Computed values

Q: What does r2SCAN+rVV10 give for wurtzite-phase GaN in which arsenic occupies 2.08% of the anion positions (stress-free, Ga48N47As cell, lowest unconstrained path found for polarization reversal in 48 formula units)?
A: The volume per cation at the transition state is 23.60 Å3, the saddle-point c/a ratio is 1.655 and the calculated band gap (at the transition state) is 1.9 eV.

Q: What does r2SCAN+rVV10 give for Y-doped wurtzite AlN with Y on 8.33% of cation sites ((0001) film at +3% biaxial strain, one quasi-random Al44Y4N48 cell, uniform polarization reversal through the layered hexagonal structure)?
A: The volume per cation at the transition state is 20.07 Å3, the saddle-point c/a ratio is 1.336 and the calculated band gap (at the transition state) is 3.2 eV.

Task: estimate the r2SCAN+rVV10 result for Ce-alloyed polar Pca2₁ HfO$_2$ with Ce on 12.5% of cation sites ((001) film at -2% biaxial strain, one quasi-random Hf28Ce4O64 cell, uniform polarization reversal with oxygen crossing the cation planes, through Pbcm).
Answer: volume per cation at the transition state 32.97 Å3 and calculated band gap (at the transition state) 2.3 eV

Q: What does r2SCAN+rVV10 give for Be-doped polar orthorhombic HfO$_2$ (Pca2₁) with Be on 3.12% of cation sites and charge-compensating vacancies on 1.56% of O sites (clamped to the polar phase's (001) plane at -2% biaxial strain, in its own lowest orientation, one quasi-random Hf31BeO63 cell)?
A: The volume per cation is 33.16 Å3 and the average biaxial film stress σ$_f$ (compressive negative) is 0.0 GPa.

Q: What does r2SCAN+rVV10 give for t-phase HfO$_2$ (P42/nmc) anion-doped with Se on 1.56% of the anion sublattice (stress-free, Hf32O63Se cell) (remark: the tetragonal cell is distorted, and is tetragonal only on average)?
A: The volume per cation is 34.13 Å3.

Q: What does r2SCAN+rVV10 give for monoclinic (P21/c) Hf0.5Zr0.5O2 with La on 6.25% of the cation sites and Ta on 6.25% of the cation sites (clamped to the polar phase's (001) plane at +2% biaxial strain, in its own lowest orientation, one quasi-random Hf14Zr14La2Ta2O64 cell)?
A: The volume per cation is 35.52 Å3 and the average biaxial film stress σ$_f$ (compressive negative) is 0.1 GPa.

Q: What does r2SCAN+rVV10 give for anion-substituted wurtzite Al$_{0.67}$Sc$_{0.33}$N with 2.08 C and 2.08 O atoms per 100 anion sites (stress-free, one quasi-random Al32Sc16CN46O cell, uniform polarization reversal through the layered hexagonal structure)?
A: The volume per cation at the transition state is 21.98 Å3, the saddle-point c/a ratio is 1.283 and the calculated band gap (at the transition state) is 1.6 eV.

Q: What does r2SCAN+rVV10 give for polar orthorhombic (Pca21) Hf0.5Zr0.5O2 with Sr on 3.12% of the cation sites and compensating vacancies on 1.56% of the O sites (clamped to the polar phase's (111) plane at -3% biaxial strain, in its own lowest orientation, one quasi-random Zr16Hf15SrO63 cell)?
A: The volume per cation is 32.61 Å3 and the average biaxial film stress σ$_f$ (compressive negative) is -12.7 GPa.

Task: estimate the r2SCAN+rVV10 result for Gd-doped polar orthorhombic HfO$_2$ (Pca2₁) with Gd on 12.5% of cation sites and charge-compensating vacancies on 3.12% of O sites ((001) film at 0% biaxial strain, one quasi-random Hf28Gd4O62 cell, uniform polarization reversal with the polar and spacer layers swapping roles) (remark: 4f levels left out).
Answer: volume per cation at the transition state 34.01 Å3 and calculated band gap (at the transition state) 4.4 eV

Task: estimate the r2SCAN+rVV10 result for wurtzite AlN co-doped with Li (16.7% of cation sites) and P (16.7% of cation sites) (stress-free, one quasi-random Al32Li8P8N48 cell, lowest unconstrained path found for polarization reversal in 48 formula units) (remark: the saddle is unconfirmed).
Answer: volume per cation at the transition state 20.47 Å3, saddle-point c/a ratio 1.586 and calculated band gap (at the transition state) 1.5 eV

Task: estimate the r2SCAN+rVV10 result for polar orthorhombic (Pca21) Hf0.5Zr0.5O2 with Ba on 3.12% of the cation sites and compensating vacancies on 1.56% of the O sites ((111) film at 0% biaxial strain, one quasi-random Zr16Hf15BaO63 cell, uniform polarization reversal with the polar and spacer layers swapping roles).
Answer: volume per cation at the transition state 33.98 Å3 and calculated band gap (at the transition state) 4.3 eV

Q: What does r2SCAN+rVV10 give for zinc-blende Al$_{0.67}$Sc$_{0.33}$N co-doped with 8.33% Si on the cation sublattice and 8.33% C on the anion sublattice (stress-free, one quasi-random Al28Sc16Si4C4N44 cell)?
A: The volume per cation is 23.22 Å3.

Task: estimate the r2SCAN+rVV10 result for rock salt AlN with Mg on 12.5% of the cation sites and W on 4.17% of the cation sites (stress-free, one quasi-random Al40Mg6W2N48 cell).
Answer: volume per cation 17.08 Å3

Task: estimate the r2SCAN+rVV10 result for Ga-Lu codoped zincblende AlN with 8.33% and 8.33% of the cations replaced, respectively (stress-free, one quasi-random Al40Ga4Lu4N48 cell).
Answer: volume per cation 21.83 Å3

Q: What does r2SCAN+rVV10 give for In-doped wurtzite GaN with In on 16.7% of cation sites ((0001) film at -2% biaxial strain, one quasi-random Ga40In8N48 cell, lowest unconstrained path found for polarization reversal in 48 formula units)?
A: The volume per cation at the transition state is 23.68 Å3, the saddle-point c/a ratio is 1.714 and the calculated band gap (at the transition state) is 1.8 eV.

Q: What does r2SCAN+rVV10 give for polar orthorhombic (Pca21) Hf0.5Zr0.5O2 with Al on 6.25% of the cation sites and compensating vacancies on 1.56% of the O sites ((001) film at +1% biaxial strain, one quasi-random Hf15Zr15Al2O63 cell, lowest unconstrained path found for polarization reversal in 32 formula units)?
A: The volume per cation at the transition state is 33.88 Å3 and the calculated band gap (at the transition state) is 3.9 eV.

Task: estimate the r2SCAN+rVV10 result for B/Lu co-substituted AlN in the layered hexagonal phase, kept flat, with cation-site fractions of 4.17% and 4.17%, respectively (stress-free, one quasi-random Al44B2Lu2N48 cell).
Answer: volume per cation 19.67 Å3 and c-to-a ratio 1.292

Q: What does r2SCAN+rVV10 give for wurtzite AlN with zirconium substituted on 6.25% of cation sites and a compensating cation-vacancy concentration of 2.08% of cation sites ((0001) film at -2% biaxial strain, one quasi-random Al44Zr3N48 cell, uniform polarization reversal through the layered hexagonal structure)?
A: The volume per cation at the transition state is 18.84 Å3, the saddle-point c/a ratio is 1.481 and the calculated band gap (at the transition state) is 2.9 eV.

Task: estimate the r2SCAN+rVV10 result for Ca-doped polar orthorhombic HfO$_2$ (Pca2₁) with Ca on 6.25% of cation sites and charge-compensating vacancies on 3.12% of O sites (clamped to the polar phase's (001) plane at 0% biaxial strain, in its own lowest orientation, one quasi-random Hf30Ca2O62 cell).
Answer: volume per cation 33.46 Å3 and average biaxial film stress σ$_f$ (compressive negative) 0.1 GPa

Q: What does r2SCAN+rVV10 give for Sc-doped polar orthorhombic HfO$_2$ (Pca2₁) with Sc on 6.25% of cation sites and charge-compensating vacancies on 1.56% of O sites ((111) film at -2% biaxial strain, one quasi-random Hf30Sc2O63 cell, uniform polarization reversal with the polar and spacer layers swapping roles)?
A: The volume per cation at the transition state is 32.66 Å3 and the calculated band gap (at the transition state) is 4.4 eV.

Q: What does r2SCAN+rVV10 give for polar orthorhombic (Pca21) HfO2 with uncompensated vacancies on 3.12% of the O sites ((111) film at 0% biaxial strain, Hf32O62 cell, uniform polarization reversal with oxygen crossing the cation planes, through Pbcm)?
A: The volume per cation at the transition state is 32.23 Å3 and the calculated band gap (at the transition state) is 2.0 eV.

Task: estimate the r2SCAN+rVV10 result for Mg-Mo codoped zincblende GaN with 6.25% and 2.08% of the cations replaced, respectively (stress-free, one quasi-random Ga44Mg3MoN48 cell).
Answer: volume per cation 22.90 Å3

Q: What does r2SCAN+rVV10 give for wurtzite Al$_{0.75}$Sc$_{0.25}$N with zirconium substituted on 6.25% of cation sites and a compensating cation-vacancy concentration of 2.08% of cation sites ((0001) film at 0% biaxial strain, one quasi-random Al32Sc12Zr3N48 cell, lowest unconstrained path found for polarization reversal in 48 formula units)?
A: The volume per cation at the transition state is 22.85 Å3, the saddle-point c/a ratio is 1.501 and the calculated band gap (at the transition state) is 2.7 eV.

Task: estimate the r2SCAN+rVV10 result for lithium and silicon co-doped GaN, rocksalt phase, at 8.33% and 16.7% of the cation sites, respectively (stress-free, one quasi-random Ga36Si8Li4N48 cell).
Answer: volume per cation 18.16 Å3

Task: estimate the r2SCAN+rVV10 result for non-polar orthorhombic (Pbcn) HfO2 with La on 6.25% of the cation sites, compensating vacancies on 1.56% of the O sites and uncompensated vacancies on 3.12% of the O sites (stress-free, one quasi-random Hf30La2O61 cell) (remark: an electronic state is unsure).
Answer: volume per cation 36.59 Å3

Task: estimate the r2SCAN+rVV10 result for zinc blende GaN with Sr on 4.17% of the cation sites and Si on 4.17% of the cation sites (stress-free, one quasi-random Ga44Sr2Si2N48 cell).
Answer: volume per cation 23.04 Å3

Q: What does r2SCAN+rVV10 give for Cr-doped polar orthorhombic HfO$_2$ (Pca2₁) with Cr on 12.5% of cation sites and charge-compensating vacancies on 3.12% of O sites (stress-free, one quasi-random Hf28Cr4O62 cell, lowest unconstrained path found for polarization reversal in 32 formula units) (remark: the saddle is unconfirmed)?
A: The volume per cation at the transition state is 32.97 Å3 and the calculated band gap (at the transition state) is 1.6 eV.

Task: estimate the r2SCAN+rVV10 result for wurtzite GaN co-doped with Li (8.33% of cation sites) and Ti (16.7% of cation sites) (stress-free, one quasi-random Ga36Ti8Li4N48 cell, uniform polarization reversal through the layered hexagonal structure).
Answer: volume per cation at the transition state 21.99 Å3, saddle-point c/a ratio 1.352 and calculated band gap (at the transition state) 1.3 eV

Q: What does r2SCAN+rVV10 give for the nonpolar orthorhombic Pbcn polymorph of HfO$_2$ at an Tb cation fraction of 6.25% and a compensating O-vacancy site fraction of 1.56% (stress-free, one quasi-random Hf30Tb2O63 cell)?
A: The volume per cation is 36.35 Å3.